First-principles data

HSE gives Cu2ZnSiS4 [Pmn21] (+1.5% uniaxial strain along [001], other dimensions held) an average nearest-neighbor distance ⟨d_NN⟩ of 2.213 Å, a minimum first-shell distance around Zn of 2.342 Å and a maximum distance from Zn to its first-shell neighbors of 2.393 Å.
MACE-MPA-0 (machine-learned potential) gives monoclinic Sr₅O₄Se [C2/m, No. 12] a K_0 of 47 GPa.